Calculated properties

Crystal, Symmetry, Case, experiment, Functional, Remark, Result
AlSi2As, R3m, -, -, r2SCAN meta-GGA, -, bulk modulus 83 GPa
Pb2Y3SbTe8, C2/m, -, -, HSE06 hybrid DFT, -, calculated least direct gap 2.00 eV; calculated band gap with spin-orbit coupling 1.33 eV
NaBaCaGaS4, I-4, -, -, r2SCAN meta-GGA, -, volume 26 Å³/atom
aluminium antimonate, I41md, temperature: 300, -, r2SCAN meta-GGA, -, lattice thermal conductivity along c at 300 K by the Boltzmann equation in r2SCAN 31.24 W/(m K)
Li6Nb2O7, P-1, -, -, HSE06 hybrid DFT, -, calculated least direct gap 1.41 eV
Sc2O2Se, P-3m1, temperature: 300, -, r2SCAN+rVV10, -, lattice thermal conductivity in its best direction at 300 K by the Boltzmann equation in r2SCAN 14.39 W/(m K); mean lattice thermal conductivity with one isotope of each element at 300 K by the Boltzmann equation in r2SCAN 14.09 W/(m K); share of the heat-carrying phonons' scattering that is by four-phonon collisions at 300 K by the Boltzmann equation in r2SCAN 4.3 %; free path beyond which half of the heat is carried at 300 K by the Boltzmann equation in r2SCAN 31.2 nm; lattice thermal conductivity along a at 300 K by the Boltzmann equation in r2SCAN 14.39 W/(m K); lattice thermal conductivity along b at 300 K by the Boltzmann equation in r2SCAN 14.39 W/(m K)
YScH2O2, P-4m2, "temperature: 300, mass of: Sc, mass: 88.9", -, "Boltzmann equation in r2SCAN, with Sc's mass set to 88.9", -, "share of the lattice thermal conductivity that is tunnelling between modes at 300 K by the Boltzmann equation in r2SCAN, with one element's mass changed 2.43 %; share of the heat-carrying phonons' scattering that is by four-phonon collisions at 300 K by the Boltzmann equation in r2SCAN, with one element's mass changed 5.6 %; free path beyond which half of the heat is carried at 300 K by the Boltzmann equation in r2SCAN, with one element's mass changed 38.2 nm; lattice thermal conductivity along a at 300 K by the Boltzmann equation in r2SCAN, with one element's mass changed 10.03 W/(m K); lattice thermal conductivity along b at 300 K by the Boltzmann equation in r2SCAN, with one element's mass changed 10.03 W/(m K); lattice thermal conductivity along c at 300 K by the Boltzmann equation in r2SCAN, with one element's mass changed 8.78 W/(m K)"
In2SnTa2O6, C2/m, -, -, r2SCAN+rVV10, -, net magnetic moment 0.0 μB/atom
BaCr2VO6, Cmc21, "temperature: 300, mass of: Ba, mass: 226.0", -, "Boltzmann equation in r2SCAN+U, with Ba's mass set to 226", -, "mean width of the phonons, as a share of their frequency, at 300 K by the Boltzmann equation in r2SCAN+U, with one element's mass changed 1.35 %; share of the lattice thermal conductivity that is tunnelling between modes at 300 K by the Boltzmann equation in r2SCAN+U, with one element's mass changed 4.08 %; share of the heat-carrying phonons' scattering that is by four-phonon collisions at 300 K by the Boltzmann equation in r2SCAN+U, with one element's mass changed 5.2 %; free path beyond which half of the heat is carried at 300 K by the Boltzmann equation in r2SCAN+U, with one element's mass changed 15.6 nm"
bismuth nickel oxide, Pnma, -, -, r2SCAN+U, -, net magnetic moment 0.0 μB/atom
CsNiO2, Cmce, -, -, r2SCAN+U, -, volume 19 Å³/atom
HgBe5I12, P1, -, -, r2SCAN meta-GGA, -, electronic permittivity by r2SCAN 3.50
Mn4Ti3Ge2O18, C2/m, -, -, "PBEsol+U, on the structure from r2SCAN+U, of the electrons alone, at long wavelengths", -, refractive index 2.688; birefringence 0.475
PrPaNi2In, Cmmm, -, -, r2SCAN meta-GGA, 4f moments left out, net magnetic moment 0.0 μB/atom
La4O3N, Pm-3m, -, -, r2SCAN meta-GGA, -, shear modulus 68 GPa; Young's modulus 175 GPa
Y3SiSe2, Immm, pair: Se Si, -, "PET-MAD, in a cluster expansion on structures that the potential relaxed and DFT didn't", -, disordering temperature by a learned potential's cluster expansion 620 K; temperature of full disorder by a learned potential's cluster expansion 630 K; share of antisites at 1000 K by a learned potential's cluster expansion 66.7 %; ordering energy by a learned potential's cluster expansion 35 meV per atom
LiBaC12, P6/mmm, -, -, r2SCAN meta-GGA, -, shear modulus 104 GPa; Young's modulus 254 GPa
MgHf3B8, P6/mmm, -, -, r2SCAN meta-GGA, -, formation energy -0.9 eV/atom
Hf3Be2C4, Pnnm, -, -, r2SCAN meta-GGA, -, formation energy -0.6 eV/atom
Lu4Sc4OsIr7, P-43m, -, -, r2SCAN meta-GGA, -, phonon-limited resistivity at 300 K along the best direction in r2SCAN 3.17 μΩ cm; ratio of the highest to the lowest resistivity by direction in r2SCAN 1.00; phonon-limited resistivity at 77 K by Ziman's formula in r2SCAN 0.53 μΩ cm; rise of the phonon-limited resistivity with temperature at 300 K in r2SCAN 0.361 % per K; Drude lifetime of the electrons at 300 K in r2SCAN 85.7 fs; plasma energy in r2SCAN 4.24 eV
Y2Ir3Ge5, Ibam, -, -, r2SCAN meta-GGA, -, formation energy -0.8 eV/atom
Sc2NbMo2C4H, R3m, spin-orbit: if heavy, -, r2SCAN meta-GGA, -, "logarithmic mean energy of the phonons that couple in r2SCAN, with any correction for spin-orbit coupling 28.5 meV; London penetration depth without defects in r2SCAN, with any correction for spin-orbit coupling 83 nm; coherence length without defects in r2SCAN, with any correction for spin-orbit coupling 31 nm; spread of the superconducting gap over the Fermi surface in r2SCAN, with any correction for spin-orbit coupling 43 %; product of λ and the phonons' mean square energy in r2SCAN, with any correction for spin-orbit coupling 1490 meV²"
Ba3ScAs3, Cmce, temperature: 300, -, "Boltzmann equation in PET-MAD, on a structure that the potential relaxed and DFT didn't", -, "mean lattice thermal conductivity at 300 K by the Boltzmann equation in a learned potential 0.89 W/(m K); lattice thermal conductivity in its best direction at 300 K by the Boltzmann equation in a learned potential 1.00 W/(m K); lattice thermal conductivity in its worst direction at 300 K by the Boltzmann equation in a learned potential 0.83 W/(m K); ratio of the best direction's lattice thermal conductivity to the worst's at 300 K by the Boltzmann equation in a learned potential 1.20; mean lattice thermal conductivity with one isotope of each element at 300 K by the Boltzmann equation in a learned potential 0.89 W/(m K); mean width of the phonons, as a share of their frequency, at 300 K by the Boltzmann equation in a learned potential 2.64 %"
Y4BiTe3, Pm-3m, -, -, r2SCAN meta-GGA, -, formation energy -1.4 eV/atom
TcIrSi3, P-4c2, -, -, r2SCAN meta-GGA, -, formation energy -0.6 eV/atom
Fe4RuSi5, R-3m, -, -, r2SCAN meta-GGA, -, volume 11 Å³/atom
Zn2Sn2As3P, C2, (11-1) surface, -, r2SCAN+rVV10, -, surface energy 0.8 J/m2
rocksalt scandium monoselenide, -, -, -, r2SCAN with the coupling to phonons, -, "Sommerfeld coefficient γ in r2SCAN, with any correction for spin-orbit coupling 6.94 mJ/(mol K²)"
RuAs4, C2/c, -, -, r2SCAN+rVV10, -, formation energy -0.2 eV/atom
silver zinc iodide, I-4, -, -, r2SCAN meta-GGA, -, density 5.21 g/cm³; energy above competing phases -1 meV/atom; cohesive energy 2.23 eV/atom
MgF2, Pa-3, -, "MgF2 (P42/mnm): thermal conductivity 21 W/(m K) (single crystal, in the basal plane); MgF2 (rutile, P42/mnm): thermal conductivity 21 W/(m K) (single crystal, along c, 300 K)", r2SCAN meta-GGA, -, lattice thermal conductivity along a at 300 K by the Boltzmann equation in r2SCAN 9.76 W/(m K); lattice thermal conductivity along b at 300 K by the Boltzmann equation in r2SCAN 9.76 W/(m K); lattice thermal conductivity along c at 300 K by the Boltzmann equation in r2SCAN 9.76 W/(m K); free path beyond which half of the heat is carried at 300 K by the Boltzmann equation in r2SCAN 8.8 nm; mean lattice thermal conductivity with one isotope of each element at 300 K by the Boltzmann equation in r2SCAN 9.86 W/(m K); share of the heat-carrying phonons' scattering that is by four-phonon collisions at 300 K by the Boltzmann equation in r2SCAN 6.0 %
lead metastannate, P63mc, -, -, r2SCAN meta-GGA, -, net magnetic moment 0.0 μB/atom